DFT results

[rev-vdW-DF2] sublimation of Rh4F20, crystal of discrete molecules packed in P21/c, 2 f.u. in the primitive cell (remark: this method missed its lab check on differences between like compounds; probably too high, as the crystal has no thermal expansion or disorder; the crystal's vibrations may need more k-points; a free molecule has an imaginary mode; a free molecule's electronic state is unsure): sublimation entropy at 298 K and 1 bar = 251 J/(mol K)
[RPBE on rescaled r²SCAN geometries] cubic Al3Sc (Pm-3m), unsupported 1.18-nm-thick nanosheet with (111) faces, made, 5-atomic-layer slab, ordered F adsorption on the top side at a coverage of 3.5 × 10¹⁴ atoms/cm², conduction along [1-21] at 300 K (remark: not checked against measurements): ballistic conductance per width = 4.49 G₀/nm, ballistic conductance per cross-sectional area = 0.291 ×10¹⁵ S/m², ratio to the bulk's ballistic conductance per area = 0.524, ratio to the bulk's conductivity (at the same constant relaxation time) = 0.215, ratio to the clean film's ballistic conductance (along the same crystal direction) = 0.853
[DFT (r2SCAN)] amorphous InGaZnO4 of low density (5.53 g/cm³), In atom (bonded to 6 O; to 5 O without the defect; 2.61 Å from the defect) at interstitial H (charge +1; as a hydroxyl; nearest metals In at 2.5 Å, Zn at 2.6 Å, In at 2.6 Å, Zn at 2.7 Å and Ga at 2.9 Å) (remark: such values missed their lab check, which had only other elements; a learned potential made the glass; includes a lasting rearrangement of the glass): quadrupole coupling C_Q of ¹¹⁵In = 187 MHz, field-gradient asymmetry η = 0.42
[r²SCAN on HSE06 geometries] orthorhombic HfO2 (Pca21), C(O) defect, charge +3, spin 1/2, on the O site with 4 Hf at a mean 2.18 Å, about C1 symmetry, nucleus: Hf with 7 O at 2.03 to 2.28 Å, 4.77 Å from the atom with the most spin (remark: the electron may be partly the host's own): net spin on the atom (in its Voronoi cell) = 0.005 electrons